[r2SCAN+rVV10] Cl-covered Si(001)-2×1, reaction PH3(g) + Cl* → PH2* + HCl(g) (exchange with a surface group; the two bonds swap partners) at a surface Si atom, 2.36 nm² cell (remark: not checked against measurements; includes a rearrangement after desorption): energetic span of the reaction path, desorption included (largest rise from any state to a later one) = 0.94 eV